Simulation summary

Q: What does DD-PBE0 on HSE06 geometries give for hydrogen in an interstitial position adjacent to a missing oxygen atom (H_{i}–v_{O}) in low quartz (SiO2) (charge 0, spin 1/2, about C1 symmetry, nucleus: O with 2 Si at 1.62 to 1.63 Å, 1.63 Å from the atom with the most spin) (remark: this charge is never the stable one)?
A: The ¹⁷O isotropic hyperfine coupling constant is -54.6 MHz, the A_dip(¹⁷O) (A∥ = A_iso + 2A_dip) is -11.3 MHz, the nuclear quadrupole coupling constant of ¹⁷O is -4.86 MHz and the Voronoi spin population of the atom is 0.067 electrons.